DFT results

Sr3Al2Ge2 (space group Immm), r2SCAN structure, axes a < b < c / r²SCAN with spin–orbit coupling + Boltzmann transport with a constant mean free path (remark: the same calculation in r2SCAN missed its lab check; so anisotropic that a polycrystal's value can lie far from the mean) / initial slope dρ_H/dB of the ordinary Hall resistivity for B ∥ a at 295 K (negative if electron-like) 0.131 ×10⁻¹⁰ m³/C / weak-field ordinary Hall coefficient at 295 K with the magnetic field along the b axis 1.62 ×10⁻¹⁰ m³/C / low-field ordinary R_H (295 K, H ∥ c) 4.58 ×10⁻¹⁰ m³/C / ordinary Hall effect (OHE) coefficient averaged over orientations at 295 K (weak field, negative for electrons) 2.11 ×10⁻¹⁰ m³/C
β-N4Si3, substitutional C impurity at the Si site paired with a substitutional C impurity at the N site, charge +1, on the N site with 3 Si at 1.73 Å, atom: C with 1 C at 1.68 Å, 1 N at 1.82 Å and 2 Si at 1.93 Å, part of the defect / HSE06 ΔSCF on r²SCAN geometries (remark: such values missed their lab check) / C 1s core-level shift with respect to C_Si in the 0 charge state -3.64 eV
gaseous As(CF3), name: (trifluoromethyl)arsenic / ωB97M-V//ωB97X-D3(BJ) (remark: the singlet is spin-contaminated, so the true gap is probably about twice this) / triplet-to-singlet electronic energy change 0.34 eV
clean ruthenium (0001) surface, inhibitor layer of N,N-dimethylaniline (bound by PhNMe2 → C8H10N* + ½ H2), 1.57 nm² periodic slab model / rev-vdW-DF2//r²SCAN+rVV10 (remark: r2SCAN+rVV10 missed its lab check on layers' densities and losses) / saturation uptake per unit area, until sites run out or further molecules gain over 2.0 eV less than the first 1.9 molecules per nm²
the reaction Ti(CH3CH(CH3)OH)(CH3CH(CH3)O)3(NH2)* → Ti(CH3CH(CH3)O)3(NH2)* + CH3CH(CH3)OH* on N/Ti-terminated TiN(100) / optB88-vdW//rev-vdW-DF2 (remark: this method puts whole depositions too far uphill) / ΔE_rxn (species adsorbed separately) -0.26 eV
monoclinic ZrO2 (space group P21/c), Ge on Zr's site, net spin 1 μB at charge +1 and 0 μB at charge 0 / DD-r²SCAN (remark: the host also self-traps holes; from an extrapolated curve; such barriers missed their lab check, and real ones can be far lower) / classical hole capture barrier at charge 0 from the configuration coordinate diagram 0.00 eV / Marcus-theory energy barrier to hole capture, initial charge 0 0.01 eV
t-phase ZrO2 (P42/nmc) with 6.25% Sc (cation-site basis) and 1.56% compensating O vacancies (O-site basis), in-plane lattice fixed to the polar phase's (001) plane at +1% biaxial strain, most stable orientation of this phase, one Zr30Sc2O63 special quasirandom structure / r²SCAN+rVV10 (remark: not checked against measurements) / pseudocubic lattice parameter, shortest axis 5.052 Å / length of the middle pseudocubic axis 5.111 Å / longest pseudocubic axis 5.313 Å
Zn/O co-substituted zinc-blende GaN with cation-site Zn and anion-site O fractions of 2.08% and 2.08% respectively, zero pressure, one Ga47ZnN47O SQS / r²SCAN+rVV10 (remark: not checked against measurements) / energy referenced to the wurtzite polymorph 13.9 meV per formula unit
F on the O site of o-Hf0.5Zr0.5O2 sandwiched between TiN(111) electrodes having 5.6 more O per nm², 2.0 Å from the outermost electrode layer at interface 1, site with 2 Hf + 3 Ti nearest neighbours, areal density 6.3×10¹³ cm⁻² / HSE06 (remark: one site in one model; the defect moves or rebonds away from this site; run without spin) / change in the electrode's Bader electron count caused by the defect 0.35 / net atomic charge of F from Bader analysis -0.87 e
baddeleyite-type HfO2, H in an interstitial position paired with a substitutional N impurity at the O site, at the O site with 3 Hf neighbors (average distance 2.08 Å), spin moment 0 μB in the +2 charge state and 1 μB in the +1 charge state / r2SCAN (remark: one charge is never the lowest (negative U)) / ΔQ (+2/+1) 4.59 amu^½ Å / maximum atomic displacement between charge states +2 and +1 0.61 Å
protolytic elimination of HF from TiF4 + N2H4 to form Ti(NH2NH)F3 in the gas phase / PBE0-D3(BJ)//ωB97X-D3(BJ) (remark: the same calculation in ωB97M-V missed its lab check on transition metals' reaction enthalpies) / 298 K reaction enthalpy 43.5 kJ/mol
pristine Cu(111) compared to a-HfO2 with a surface OH density of 6.7 per nm², initial uptake of HfI4 with no inhibitor, under 10 Pa of precursor / transition-state theory on rev-vdW-DF2//r²SCAN+rVV10 (no better than guessing on published processes) (remark: this method missed its lab check on sticking probabilities; first steps on ideal surfaces, not a film's selectivity; one patch of a glass that a learned potential made; this approach missed its lab check on selectivity; uptake on Cu(111) may be too high; uptake on HfO2 may be too high) / base-10 logarithm of the uptake rate on Cu(111) relative to HfO2 at 150 °C 0.0 / base-10 logarithm of the uptake rate on Cu(111) relative to HfO2 at 250 °C 0.0 / base-10 logarithm of the uptake rate on Cu(111) relative to HfO2 at 350 °C -0.9
α-cristobalite SiO2(101) with 4.9 single silanols per nm², reaction O-SiCl3* + NH3 → O-SiCl2(NH2)* + HCl (co-reactant's ligand exchange; following O-H* + SiCl4 → O-SiCl3* + HCl; the grafted Si is bonded to one O of the surface), 1.63 nm² cell / transition-state theory on RPBE//r²SCAN+rVV10 (remark: r2SCAN+rVV10 missed its lab check on barriers; the products lie above the transition state) / log10 k_ads→TS (k in s⁻¹) at 300 °C 7.2 / log10 k_ads→TS (k in s⁻¹) at 400 °C 8.1
wurtzite AlN with Sc on 16.7% of the cation sites, (0001) film at -1% biaxial strain, one quasi-random Al40Sc8N48 cell / PBEsol (remark: the same calculation in HSE06 missed its lab check) / theoretical E_g (counting any defect levels) 3.92 eV
hydroxylated bixbyite Y2O3(111) (3.1 bridging OH per nm²) with adsorbed SiH2I2, coverage 0.52 per nm², reacted: split into SiH2 (on O) and 2 × I (on Y), 2 I-Si bonds opened / HSE06-D3//r²SCAN+rVV10 (remark: not checked against measurements; other products may be lower) / reaction energy for chemisorption from the gas, with reaction at the surface (negative = exothermic) -5.44 eV
3C-CSi, C monovacancy paired with a substitutional O impurity at the C site, 3C polytype, charge +1, spin 1/2, about Cs symmetry, nucleus: Si with 3 C at 1.87 to 1.91 Å and 1 Si at 2.63 Å, with the most spin, mean of 2 alike / HSE06 / spin-up minus spin-down electron count in the atom's Voronoi cell 0.226 electrons / PAW-sphere s spin population of the atom 0.025 electrons / p-orbital spin population in the atom's PAW sphere 0.086 electrons / integrated d spin density inside the atomic PAW sphere 0.007 electrons
tetragonal Ru-Al compound Ru2Al3 (space group I4/mmm), Ru monovacancy / r²SCAN + dilute-defect thermodynamics with r²SCAN vibrations (remark: this method missed its lab check on diffusion in compounds; uses lower magnetic states in which it wasn't relaxed) / log₁₀ of the thermal-equilibrium defect concentration per lattice site at 400 °C at exact stoichiometry -15.3 / base-10 logarithm of the equilibrium number of defects per lattice site at 400 °C in off-stoichiometric material with 0.2 at.% excess aluminum -8.4 / base-10 logarithm of the equilibrium number of defects per lattice site at 400 °C in off-stoichiometric material with 0.2 at.% excess ruthenium -22.3
the reaction WOF4* + BH2* → WOF3* + BH2F* on W(110) / rev-vdW-DF2 (remark: this method missed its lab check) / activation barrier from reactants adsorbed at infinite separation 0.77 eV
a-In–Ga–Zn–O with cation ratio In:Ga:Zn = 2:1:1, In atom (with a share of the trapped electrons; neighbours O at 2.11, 2.20, 2.32 and 2.56 Å; nearest metal In at 2.90 Å; 4.99 Å from the defect) at an O vacancy holding one H (charge -1; as H on metal; the missing O was bonded to 3 In and 1 Zn; nearest metals Zn at 1.9 Å, In at 2.2 Å, In at 2.2 Å, In at 2.8 Å and Zn at 3.5 Å) / r²SCAN ΔSCF (remark: not checked against measurements; a learned potential made the glass; it may ionize in a larger cell; metals trap two of the electrons, and in HSE06 such forms are almost never as stable as charge +1; without the cell's charged background, about 0.2 eV higher per unit of positive charge) / In 3d BE shift vs. mean In BE of the defect-free film -0.35 eV
TiN(001)–amorphous Ta2O5–TiN(001) junction with O added at an areal density of 5.2 nm⁻², mean line of the regular Ti atoms inside the electrode in a stack / PBEsol ΔSCF on r²SCAN geometries (remark: one small model of the interface) / Ti 2p3/2 binding energy relative to the Fermi level, calibrated to one measured line 455.50 eV
bare Rh(111), O atom (bonded to C and Al, and to Rh of the surface) of intact adsorbed AlMe2(OiPr), coverage 1.01 per nm² / RPBE ΔSCF on r²SCAN+rVV10 geometries (remark: its lab check passed, but had no case like this; partly dissociated, with a bond stretched by over 18%; at best metastable, as a reacted form is lower) / O 1s binding energy (referenced to the Fermi level, calibrated to one measured line) 530.99 eV
amorphous indium gallium oxide with an atomic In:Ga ratio of 1:2, O atom (bonded to 3 Ga; 2.87 Å from the defect) (the higher in coupling of 2 such) at an O vacancy (charge 0; the missing O was bonded to 2 In and 1 Ga; nearest metals Ga at 1.6 Å, In at 1.9 Å, In at 2.4 Å, Ga at 3.0 Å and Ga at 3.4 Å) / r2SCAN (remark: such values missed their lab check; a learned potential made the glass) / C_Q (e²qQ/h) of ¹⁷O 6.38 MHz / EFG asymmetry parameter η 0.12
free pair of neutral vanadium and iodine atoms, lowest state found, referenced to the free atoms / scalar-relativistic MP2 (remark: not checked against measurements) / V(r = 0.9 Å) 264.9 eV / V(r = 1 Å) 176.3 eV / V(r = 1.1 Å) 115.9 eV / V(r = 1.2 Å) 76.53 eV / V(r = 1.3 Å) 50.95 eV / V(r = 1.4 Å) 33.80 eV
cubic Au (space group Fm-3m), freestanding 2.38-nm-thick (111)-oriented thin film, 10 atomic layers thick, [1-21] transport direction, T = 300 K / RPBE on rescaled r²SCAN geometries (remark: not checked against measurements) / G_ball/W (ΔE_F = -0.2 eV) 24.4 G₀/nm / G_ball/W (ΔE_F = -0.1 eV) 24.8 G₀/nm / G_ball/W (ΔE_F = +0.1 eV) 25.7 G₀/nm / G_ball/W (ΔE_F = +0.2 eV) 26.0 G₀/nm